| crystal | symmetry | functional | E_form [eV/atom] |
|---|---|---|---|
| Mg2CdO3 | Immm | DFT (PBEsol) | -2.14 |